Simulation summary

Calculations on Mg substituting for Si (MgSi) in 3C-silicon carbide (space group F-43m, #216) (3C polytype, charge -1, spin 1/2, about C3v symmetry) with r2SCAN on HSE06 geometries yield a N↑ − N↓ summed over all C atoms of 0.93 electrons, a N↑ − N↓ summed over all Mg atoms of 0.05 electrons and a N↑ − N↓ summed over all Si atoms of 0.02 electrons.